First-principles data

compound  space group  case  functional  result
AlLa₃Zn₂  P4/mmm, tetragonal  -  r2SCAN+SOC  density of electronic states g(E) within roughly 0.2 eV on either side of the Fermi level 1.004 states/eV per atom
SrPd4Bi2  -  (001) film, about 11 Å thick (on the ordered crystal's own axes), with Sb for the outermost Bi  DFT (PBEsol)  density of electronic states g(E) within roughly 0.2 eV on either side of the Fermi level 0.632 states/eV per atom
HfV3C4  R-3m  (11-20) surface, 7.5 Å film  BLYP  density of electronic states g(E) within roughly 0.2 eV on either side of the Fermi level 0.477 states/eV per atom
Pd₃Ti  I4/mmm, tetragonal  -  DFT (LDA)  density of electronic states g(E) within roughly 0.2 eV on either side of the Fermi level 0.548 states/eV per atom; average electron speed at the Fermi level 3.459 10⁵ m/s